Simulation summary

Calculations on trigonal YScAlN3 (space group P3m1) with DFT (PBEsol) yield a volume per atom of 11 Å^3/atom.
Calculations on L12 Ni3Pd with DFT (PBEsol) yield a density of states within about 0.4 eV of the Fermi energy of 1.507 states/eV per atom, a spin polarisation in the vicinity of the Fermi level of -62.83 %, a Voigt–Reuss–Hill shear modulus of 95.81 GPa, a Young's modulus (Voigt–Reuss–Hill average) of 250.6 GPa, a maximum zone-centre phonon frequency ω_max of the modelled cell of 275.7 1/cm and a maximum local spin moment of 0.710 μB.
Calculations on the (11-20) surface of ScNbC2 (space group R-3m) (9.6 Å film) with rev-vdW-DF2 (remark: doubtful: it includes the strain energy of another functional's geometry) yield a specific surface energy of 3.2 J m-2.
With DFT-LDA, we obtain for InGaO3 (space group R3c) (remark: doubtful: it includes the strain energy of another functional's geometry) a formation energy referenced to the R-3c phases of In2O3 and Ga2O3 of 21.63 meV/atom.